compound	case	theory	remark	result
non-crystalline RuO2 skin on Ru(0001) carrying 3.8 OH groups per nm² (native oxide of ruthenium, modelled)	reaction C3H9OSi* + H2O → C3H10OSi + OH* at a full inhibitor layer of (dimethylamino)trimethylsilane (bound by SiMe3(NMe2) + H* → SiC3H9* + C2H7N; 2.5 per nm²), surface cell area 1.57 nm²	r²SCAN+rVV10	this method missed its lab check on layers' densities and losses; one patch of a glass that a learned potential made	reaction energy (from the separated reactants to the separated products) 0.67 eV
wurtzite CoO(0001) with 5.7 bridging OH per nm² (a model of cobalt's native oxide), carrying the product of O-H* + Mo(NtBu)2(NMe2)2 → O-Mo(NtBu)2(NMe2)* + HNMe2	reaction Mo(NtBu)2(NMe2)* + H2 → MoH(NtBu)(NHtBu)(NMe2)*, surface cell area 1.40 nm²	HSE06-D3(BJ)//r²SCAN+rVV10	not checked against measurements; the reference surface relaxed to a lower form	activation barrier (from the adsorbed state) 1.16 eV; transition-state energy (relative to the separated reactants) 1.07 eV; reaction energy (from the separated reactants to the adsorbed products) -0.22 eV
hydroxylated monoclinic HfO2(-111) surface with 2.3 terminal and 2.3 bridging OH groups per nm²	reaction O-[C3H9Si]* + MoO2Cl2 → O-MoOCl2(O[C3H9Si])* at a full inhibitor layer of (dimethylamino)trimethylsilane (bound by SiMe3(NMe2) + H* → SiC3H9* + C2H7N; 3.1 per nm²), less one molecule per cell,, surface cell area 1.31 nm², p = 10 Pa	transition-state theory on rev-vdW-DF2//r²SCAN+rVV10	not checked against measurements; a higher saddle may lie on the way; the product can fall back, so it assumes a further step that takes 1 s; the reference layer relaxed to a lower form; with estimated vibrations	log10 of the net rate per site in s⁻¹, ignoring competing reactions (250 °C) 1.4; log10 of the net rate per site in s⁻¹, ignoring competing reactions (400 °C) -1.3; log10 of the net rate per site in s⁻¹, ignoring competing reactions (550 °C) -3.4
a-InGaZnO4 with a surface OH coverage of 6.9 per nm²	reaction Ru(dmbd)(CO)3 → Ru(dmbd)(CO)2* + CO (Ru(dmbd)(CO)3 = tricarbonyl(2,3-dimethylbutadiene)ruthenium), surface cell area 1.16 nm², p = 10 Pa	transition-state theory on rev-vdW-DF2//r²SCAN+rVV10	this method missed its lab check on sticking probabilities; one patch of a glass that a learned potential made; the slab has a lower form	Arrhenius activation energy of the reaction from the adsorbed state (250 °C) 1.42 eV; log10 of the rate constant of the reaction from the adsorbed state in s⁻¹ (250 °C) -1.0; log10 of the reverse rate constant in s⁻¹ (250 °C) 8.1; log10 of the reaction probability per collision (250 °C) -13.1